Computed values

Crystal  Symmetry  Functional  Remark  Directional harmonic mean hole mass ⟨1/mh*⟩⁻¹ [m0]
ZrRuI6  P31m  TM  doubtful  7.579
Li₆SbO₅I  F4̄3m, No. 216  DFT (PBEsol)  doubtful  2.354